Computed values

formula; space group; functional; result
orthorhombic Sr2Pd2Cu; Immm, No. 71; DFT (r2SCAN); "states at the Fermi level per eV per atom of its element (Sr 4d) 0.29; states at the Fermi level per eV per atom of its element (Pd 4d) 0.11; states at the Fermi level per eV per atom of its element (Cu 3d) 0.083"
orthorhombic ScIrZn; Cmcm, No. 63; DFT (r2SCAN); "absorption of a small sphere in water (400 to 700 nm) 17 μm²/μm³; absorption of a small sphere in water (700 to 1350 nm) 5.1 μm²/μm³"
tetragonal HfTaSe; P4/nmm, No. 129; r²SCAN+rVV10; bulk modulus 79 GPa
tetragonal SrCd2Ge2; I4/mmm, No. 139; DFT (r2SCAN); "nearest neighbours (Ge–Ge) 2.53 Å; nearest neighbours (Cd–Ge) 2.80 Å; nearest neighbours (Sr–Ge) 3.45 Å"
trigonal RbAgSeCl6; P312, No. 149; r²SCAN + SOC; r2SCAN gap with the coupling 2.05 eV
Y4PdSeS2; P2/m; DFT (r2SCAN); resistivity times mean free path along worst axis 27.0 ×10⁻¹⁶ Ω m²
tetragonal Ba2MgPt4Sn3; P-4m2, No. 115; DFT (r2SCAN); volume 24.0 Å³/atom
ZrSbSe; Immm; DFT (r2SCAN); "interband ε2 (3 eV) 17; interband ε2 (5 eV) 12"
tetragonal ScAgAs2; P4/nmm, No. 129; DFT (r2SCAN); resistivity times mean free path along worst axis 82.9 ×10⁻¹⁶ Ω m²
monoclinic Sr3Pd4Al2; C2/m, No. 12; DFT (r2SCAN); "absorption of a small sphere in water (400 to 700 nm) 34 μm²/μm³; absorption of a small sphere in water (700 to 1350 nm) 5.0 μm²/μm³"
monoclinic BaPuCl4; C2/c, No. 15; r²SCAN+rVV10; site moments (Pu) 5.38 μB
ScCo2; P63/mmc; DFT (r2SCAN); "interband ε2 (0.5 eV) 65; interband ε2 (0.75 eV) 59; interband ε2 (1 eV) 45; interband ε2 (1.25 eV) 36; interband ε2 (1.5 eV) 34; interband ε2 (2 eV) 27"